When ordered Na<sub>0.5</sub>Li<sub>0.5</sub>S (space group P6<sub>3</sub>/mmc, #194) (+1.6% uniaxial strain parallel to [1-100]) is calculated with DFT (PBEsol), the computed energy band gap is 0.8 eV. Experiment gives VC (Fm-3m) a shear modulus of 159 GPa and a Young's modulus of 430 GPa (cubic). When rock-salt VC is calculated with DFT (PBE), the electronic DOS in a window of about ±0.2 eV centered on the Fermi energy is 0.578 states/eV per atom, the average electron speed at the Fermi level is 4.577 10⁵ m/s, the G<sub>H</sub> is 210.7 GPa, the Young's modulus E in the Hill approximation is 515.0 GPa, the elastic tensor component C<sub>11</sub> is 645.0 GPa and the elastic tensor component C<sub>12</sub> is 141.1 GPa.